Computed values

Within r2SCAN, a Zn atom (neighbours O at 1.79, 1.82 and 2.27 Å; nearest metal Zn at 2.90 Å; 2.9 Å from the defect) at an O vacancy (charge +1; the missing O was bonded to 1 In, 1 Ga and 2 Zn; nearest metals Zn at 2.1 Å, Ga at 2.2 Å, In at 2.4 Å, Zn at 2.9 Å and Zn at 2.9 Å) in low-density a-InGaZnO₄ model with ρ = 4.75 g·cm⁻³ (remark: a learned potential made the glass; this form is never the stable one in HSE06) is found to have a site-projected s spin magnetisation (PAW sphere) of -0.005 electrons, a p-electron spin moment of the atom within its PAW sphere of 0.001 electrons and a local d spin magnetization in the PAW sphere of 0.016 electrons.